First-principles data

Formula	Symmetry	Method	Remark	Result	experiment
Mn2PtAl	Pnma	DFT-r2SCAN	-	maximum local moment m_max 3.71 Bohr magnetons; saturation magnetisation μ_0M_s 0.00 T; absolute DOS spin polarization at EF 0.00 %; energy gain of the FM state over the most stable alternative spin configuration -155 meV per magnetic atom	-
RuWO5	P21/c	r²SCAN+rVV10	-	maximum local moment m_max 0.92 Bohr magnetons; saturation magnetisation μ_0M_s 0.00 T; energy gain of the FM state over the most stable alternative spin configuration -23 meV per magnetic atom	-
FeSc4Br4F	P42/nnm	r²SCAN+U	-	maximum local moment m_max 2.40 Bohr magnetons; saturation magnetisation μ_0M_s 0.00 T; energy gain of the FM state over the most stable alternative spin configuration -12.2 meV per magnetic atom	-
Cu11Pd3Ni4Co6	P4mm, tetragonal	DFT-r2SCAN	the magnetic order is undecided	maximum local moment m_max 2.02 Bohr magnetons; saturation magnetisation μ_0M_s 0.57 T; absolute DOS spin polarization at EF 45 %; energy gain of the FM state over the most stable alternative spin configuration 0.0 meV per magnetic atom	-
InPtFeO5	Cc, monoclinic	r²SCAN+U	-	maximum local moment m_max 3.86 Bohr magnetons; saturation magnetisation μ_0M_s 0.00 T; energy gain of the FM state over the most stable alternative spin configuration -105 meV per magnetic atom	-
NiBa2O4	I4/mmm, tetragonal	DFT-r2SCAN	the magnetic order is undecided	maximum local moment m_max 0.70 Bohr magnetons; saturation magnetisation μ_0M_s 0.09 T; absolute DOS spin polarization at EF 65 %; energy gain of the FM state over the most stable alternative spin configuration 0.0 meV per magnetic atom	-
RuWO4N	C2/c	r²SCAN+rVV10	-	maximum local moment m_max 0.29 Bohr magnetons; saturation magnetisation μ_0M_s 0.00 T; absolute DOS spin polarization at EF 0.00 %; energy gain of the FM state over the most stable alternative spin configuration -12 meV per magnetic atom	-
V2FeMn3F12	P-1, triclinic	r²SCAN+U	-	maximum local moment m_max 4.24 Bohr magnetons; saturation magnetisation μ_0M_s 0.05 T; energy gain of the FM state over the most stable alternative spin configuration -15 meV per magnetic atom	-
TiCr2Ir3	P4/mmm	DFT-r2SCAN	-	maximum local moment m_max 2.89 Bohr magnetons; saturation magnetisation μ_0M_s 0.47 T; absolute DOS spin polarization at EF 7 %; energy gain of the FM state over the most stable alternative spin configuration -91 meV per magnetic atom	-
Al5Ga3Fe2	Fmm2, orthorhombic	DFT-r2SCAN	-	maximum local moment m_max 0.91 Bohr magnetons; saturation magnetisation μ_0M_s 0.00 T; absolute DOS spin polarization at EF 0.00 %; energy gain of the FM state over the most stable alternative spin configuration -6 meV per magnetic atom	-
titanium(III) oxide	Immm, orthorhombic	DFT-HSE06	-	maximum local moment m_max 0.63 Bohr magnetons; saturation magnetisation μ_0M_s 0.00 T	-
Ir2SiO7	P2, monoclinic	r²SCAN+rVV10	the magnetic order is undecided	maximum local moment m_max 0.57 Bohr magnetons; saturation magnetisation μ_0M_s 0.06 T; absolute DOS spin polarization at EF 2 %; energy gain of the FM state over the most stable alternative spin configuration 0.0 meV per magnetic atom	-
Cr2GeTe3	P21/m, monoclinic	r²SCAN+rVV10	the magnetic order is undecided	maximum local moment m_max 3.50 Bohr magnetons; saturation magnetisation μ_0M_s 0.50 T; absolute DOS spin polarization at EF 83 %; energy gain of the FM state over the most stable alternative spin configuration 0.0 meV per magnetic atom	-
Cr2SiBi	P-1, triclinic	r²SCAN+rVV10	-	maximum local moment m_max 3.05 Bohr magnetons; saturation magnetisation μ_0M_s 0.01 T; absolute DOS spin polarization at EF 2 %	-
Zn3CoO4	P3m1	r²SCANh	-	maximum local moment m_max 2.45 Bohr magnetons; saturation magnetisation μ_0M_s 0.00 T; energy gain of the FM state over the most stable alternative spin configuration -51 meV per magnetic atom	-
RhPd3Ca4F16	P-1, triclinic	DFT-HSE06	-	maximum local moment m_max 0.51 Bohr magnetons; saturation magnetisation μ_0M_s 0.00 T; energy gain of the FM state over the most stable alternative spin configuration -109 meV per magnetic atom	-
FeNi2F7	C2221, orthorhombic	r²SCAN+U	-	maximum local moment m_max 4.04 Bohr magnetons; saturation magnetisation μ_0M_s 0.00 T; energy gain of the FM state over the most stable alternative spin configuration -51 meV per magnetic atom	-
OsNa2F7	P63mc, hexagonal	DFT-r2SCAN	-	maximum local moment m_max 1.40 Bohr magnetons; saturation magnetisation μ_0M_s 0.00 T; energy gain of the FM state over the most stable alternative spin configuration -4 meV per magnetic atom	-
VPtO2	Pm, monoclinic	r²SCAN+U	the magnetic order is undecided	maximum local moment m_max 1.17 Bohr magnetons; saturation magnetisation μ_0M_s 0.23 T; absolute DOS spin polarization at EF 32 %; energy gain of the FM state over the most stable alternative spin configuration 0.0 meV per magnetic atom	-
YMnTe3	Pnma	r²SCAN+rVV10	-	maximum local moment m_max 4.06 Bohr magnetons; saturation magnetisation μ_0M_s 0.35 T; absolute DOS spin polarization at EF 91 %; energy gain of the FM state over the most stable alternative spin configuration 42 meV per magnetic atom	-
AlCoB	Pmmm, orthorhombic	DFT-r2SCAN	-	maximum local moment m_max 1.25 Bohr magnetons; saturation magnetisation μ_0M_s 0.19 T; absolute DOS spin polarization at EF 25 %; energy gain of the FM state over the most stable alternative spin configuration -16 meV per magnetic atom	-
MnInO5As	P21/c, monoclinic	r²SCAN+U+rVV10	-	maximum local moment m_max 4.27 Bohr magnetons; saturation magnetisation μ_0M_s 0.00 T; energy gain of the FM state over the most stable alternative spin configuration -10 meV per magnetic atom	-
MnHoPS	P21/c, monoclinic	r²SCAN+rVV10	4f moments left out	maximum local moment m_max 3.69 Bohr magnetons; saturation magnetisation μ_0M_s 0.00 T; energy gain of the FM state over the most stable alternative spin configuration -339 meV per magnetic atom	-
Cu2SiO6Se	P21/c, monoclinic	r²SCAN+rVV10	-	maximum local moment m_max 0.65 Bohr magnetons; saturation magnetisation μ_0M_s 0.00 T; energy gain of the FM state over the most stable alternative spin configuration -18 meV per magnetic atom	-
Mn2NF	Cmmm	DFT-r2SCAN	-	maximum local moment m_max 4.27 Bohr magnetons; saturation magnetisation μ_0M_s 0.01 T; absolute DOS spin polarization at EF 11 %; energy gain of the FM state over the most stable alternative spin configuration -187 meV per magnetic atom	-
PdRh3Fe8	P4/mmm, tetragonal	DFT-r2SCAN	the magnetic order is undecided	maximum local moment m_max 3.16 Bohr magnetons; saturation magnetisation μ_0M_s 2.06 T; absolute DOS spin polarization at EF 63 %; energy gain of the FM state over the most stable alternative spin configuration 0.0 meV per magnetic atom	-
Tl2NiCo3Lu2	Pmm2, orthorhombic	DFT-r2SCAN	the magnetic order is undecided	maximum local moment m_max 1.87 Bohr magnetons; saturation magnetisation μ_0M_s 0.43 T; absolute DOS spin polarization at EF 27 %; energy gain of the FM state over the most stable alternative spin configuration -1 meV per magnetic atom	-
CrCuF8	I4/m, tetragonal	r²SCAN+U+rVV10	the magnetic order is undecided	maximum local moment m_max 1.14 Bohr magnetons; saturation magnetisation μ_0M_s 0.09 T; energy gain of the FM state over the most stable alternative spin configuration -83 meV per magnetic atom	-
Cr5Te6	P-31m, trigonal	DFT-r2SCAN	-	maximum local moment m_max 3.73 Bohr magnetons; saturation magnetisation μ_0M_s 0.78 T; absolute DOS spin polarization at EF 100 %; energy gain of the FM state over the most stable alternative spin configuration 74 meV per magnetic atom	Cr5Te6 (phase not stated): ordered moment = 2.7 μB (for Cr, neutron diffraction)
Zn2Mn2KP3	R-3m, rhombohedral	DFT-r2SCAN	-	maximum local moment m_max 3.90 Bohr magnetons; saturation magnetisation μ_0M_s 0.00 T; energy gain of the FM state over the most stable alternative spin configuration -224.6 meV per magnetic atom	-
Mn4Nb3ZrSi4	P-62m, hexagonal	DFT (LDA)	the magnetic order is undecided	maximum local moment m_max 0.91 Bohr magnetons; saturation magnetisation μ_0M_s 0.00 T; absolute DOS spin polarization at EF 1 %; energy gain of the FM state over the most stable alternative spin configuration -18 meV per magnetic atom	-
MoIn2O3	P-1, triclinic	DFT-r2SCAN	the magnetic order is undecided	maximum local moment m_max 0.12 Bohr magnetons; saturation magnetisation μ_0M_s 0.01 T; absolute DOS spin polarization at EF 2 %; energy gain of the FM state over the most stable alternative spin configuration 0.0 meV per magnetic atom	-